SnGeSe2, 2D sheet
functional: HSE
remark: doubtful: the k-points may have missed a band edge, or a crossing of bands
ionisation energy: 5.10 eV

MnCdCl4, 2D sheet
functional: GGA-PBE
ionisation energy: 6.27 eV

WSSe, 2D sheet
functional: PBE0@PBE
remark: doubtful
ionisation energy: 6.35 eV

InSbSTe2, sheet, on the lattice of BiSbSTe2
functional: HSEsol
remark: doubtful
ionisation energy: 6.03 eV

SnGeO4, 2D sheet, +1.6% uniaxial strain along a shortest lattice vector
functional: GGA-PBE
ionisation energy: 8.28 eV

ZnGeCl6, 2D sheet
functional: PBE+SOC
ionisation energy: 7.45 eV

InGaSe2, 2D sheet, +3.2% uniaxial strain along a shortest lattice vector
functional: HSE03
remark: doubtful
ionisation energy: 6.20 eV

Re3Te2Se2Br, 2D sheet, +0.5% biaxial strain in its plane
functional: GGA-PBEsol
ionisation energy: 5.95 eV

gallium(II) selenide, 2D sheet
functional: HSE06+D3(BJ)
ionisation energy: 6.30 eV

cadmium(II) oxide, 2D sheet, -2.4% biaxial strain in its plane
functional: rSCAN
ionisation energy: 3.90 eV

molybdenum diselenide, 2D sheet
functional: GGA-PBE
ionisation energy: 5.31 eV

germanium monoselenide, 2D sheet, on the lattice of GeS
functional: optB88-vdW
remark: doubtful: it relaxed to a cell whose proportions differ from the given one's by over 8%
ionisation energy: 4.51 eV

WSe2, sheet
functional: SCAN
ionisation energy: 5.29 eV

HfSeO, 2D sheet, +2% biaxial strain in its plane
functional: GGA-PBE
remark: doubtful
ionisation energy: 3.86 eV

zirconium(IV) sulfide, 2D sheet, -1.5% uniaxial strain along a shortest lattice vector
functional: DFT-LDA
ionisation energy: 6.45 eV

HfZrO3Te, 2D sheet, +1% uniaxial strain along a shortest lattice vector
functional: HSE06@PBE
remark: doubtful
ionisation energy: 5.09 eV

Tl2O, sheet, +3% biaxial strain in its plane
functional: GGA-PBEsol
ionisation energy: 4.83 eV

hafnium diselenide, 2D sheet, +1.6% biaxial strain in its plane
functional: HSE06@PBE
ionisation energy: 6.04 eV

Mg2SnBr6, 2D sheet, -0.8% biaxial strain in its plane
functional: HSE03
ionisation energy: 6.61 eV

WSeTe, 2D sheet
functional: GGA-PBE
ionisation energy: 4.78 eV

Al2SeS, sheet, -1% biaxial strain in its plane
functional: r²SCAN
ionisation energy: 6.25 eV

Sb2Se3, sheet, -2% biaxial strain in its plane
functional: PBEsol+D3
ionisation energy: 5.02 eV

thallium(I) iodide, 2D sheet
functional: LAK
ionisation energy: 5.39 eV

GST124, 2D sheet
functional: GGA-PBEsol
remark: doubtful
ionisation energy: 4.51 eV